Calculated properties

DFT (r2SCAN) run on Ni2SbPS6 (No. 157) finished: magnetic moment per atom = 0.2 μB/atom
DFT (PBEsol) run on TlBaSiH(11-20) surface (No. 156), t_film = 4.5 Å finished: distance between the top and bottom atomic planes of the slab = 3.318 Å, shortest interatomic contact = 1.916 Å
DFT (r2SCAN) run on W2MoC3 (P-6m2), P substituting for C (next to 6 W), 1 in 12 finished: energy of substitution = 1.0 eV
PBE+D3(BJ) run on SnCa2(001) surface (No. 62), t_film = 14.4 Å finished: WF = 3.2 eV